We ran HSE06 on antiperovskite Rh3ErC and found that its net spin moment is 0.60 μB per atom. When zinc blende CrSe is calculated with LDA, the net spin moment is 2.00 μB per atom. When Ni4N (Pm-3m) (+1% biaxial strain in the (110) plane) is calculated with PBEsol, the net spin moment is 0.28 μB per atom. We ran PBEsol on CsCl-type CoHf and found that its net spin moment is 0.34 μB per atom. We ran vdW-DF-cx on VCrO3 (R3c) and found that its net spin moment is 0.00 μB per atom. We ran PBE on Fe2YB2 (I4/mmm) and found that its net spin moment is 0.26 μB per atom. We ran PBE+U on LiCoCrF6 (P-31c) and found that its net spin moment is 0.33 μB per atom. When Mn3ZnN (Pm-3m) is calculated with revPBE (remark: not the ground state), the net spin moment is 0.92 μB per atom. We ran PBE on Fe2BiTiO6 (R3) and found that its net spin moment is 0.01 μB per atom. When Co8NbTa2Ti (P3m1) is calculated with vdW-DF-C09, the net spin moment is 0.08 μB per atom. When RbKMnAs2 (Cmcm) is calculated with PBE, the net spin moment is 0.00 μB per atom. When AlBiFe2O6 (R3) (+0.75% uniaxial strain along [0001]) is calculated with PBEsol, the net spin moment is 0.00 μB per atom. We ran SCAN on NbRuSr2O6 (P4/mmm) (ε_biax = -4.5% in the (001) plane) (remark: doubtful) and found that its net spin moment is 0.12 μB per atom. When MnAg4SeO6 (C2/c) is calculated with r2SCAN, the net spin moment is 0.00 μB per atom. When TiCo6Ge3Si3 (P3m1) is calculated with RPBE, the net spin moment is 0.04 μB per atom. When H2NiO2 (C2/m) is calculated with LDA+U, the net spin moment is 0.00 μB per atom. We ran RPBE on Pt2Co2Fe (I4/mmm) and found that its net spin moment is 1.42 μB per atom. We ran LDA on NbFeSe4 (P2/m) (under an applied pressure of 3 GPa) and found that its net spin moment is 0.13 μB per atom. When AgCo (P-6m2) is calculated with LAK, the net spin moment is 0.88 μB per atom. We ran PBE on MnCr2TiO6 (R3) and found that its net spin moment is 0.10 μB per atom. When HfVCrN3 (I4mm) is calculated with WC (remark: doubtful), the net spin moment is 0.20 μB per atom. When VRuHfN3 (I4mm) is calculated with LDA, the net spin moment is 0.08 μB per atom. We ran LDA on Fe4Co3Ni (P4/mmm) (+1.12% shear strain between [100] and [001]) and found that its net spin moment is 2.06 μB per atom. We ran LAK on CoMgO2 (Pmn21) (ε_biax = +2% in the (010) plane) and found that its net spin moment is 0.75 μB per atom. When MnSbS3 (R-3) is calculated with rVV10, the net spin moment is 0.00 μB per atom. When Ni2CoMn (Pmmm) (-0.5% strain applied along the [001] axis) is calculated with PBEsol, the net spin moment is 0.00 μB per atom. We ran MS2 on a sheet of FeI2 and found that its net spin moment is 1.33 μB per atom. We ran PBE+U on VMnNaO4 (Pnma) and found that its net spin moment is 0.00 μB per atom. We ran PBEsol on Fe5Co2Pd2Ni (Amm2) (+2% uniaxial strain along [100]) and found that its net spin moment is 1.86 μB per atom. We ran LDA on Ag2Ni3SbO8 (R-3m) (at 12 GPa) and found that its net spin moment is 0.21 μB per atom. When Mn2CoFe (F-43m) is calculated with PBE, the net spin moment is 1.71 μB per atom. When PdCo4Fe5 (P4/mmm) is calculated with PBE, the net spin moment is 2.12 μB per atom.